CdSnCl6 (R-3) by TM -> E_f -1.1 eV per atom
La₂AsTe (R3̄m), +1% biaxial strain in the (11-20) plane by PBEsol -> softest optical mode frequency at q = 0 (negative if unstable) 97.11 1/cm
HfAuCd₂ (F4̄3m) by r²SCAN -> softest optical mode frequency at q = 0 (negative if unstable) 87.84 1/cm
CsInO₂ (R3̄m) by PBEsol+D3 -> conduction-band effective mass 0.28 m₀
LaPdZnGe2 (I-4m2), +2% biaxial strain in the (110) plane by PBEsol (remark: without LO-TO splitting) -> highest Γ-point phonon frequency 223 1/cm
In4Al2N3Sb3 (P3m1) by MACE-MPA-0 (machine-learned potential) -> average volume per atom 23 Å^3/atom
MgGeP₂ (I4̄2d) by LDA -> average volume per atom 21 Å^3/atom
Si₃GeSn₂ (I4̄m2), +3% biaxial strain in the (001) plane, other dimensions held by r2SCANh -> theoretical E_gap 0.6 eV